Computed values

With r²SCAN, we obtain for diffusion of the substitutional Zn–Ni-vacancy pair along the Σ3 (112)[1$\bar{1}$0] STGB of CsCl-type NiAl (remark: not checked against measurements) a ΔE$_{seg}$ (reference: same defect in bulk NiAl, negative = segregation favored) of -0.43 eV.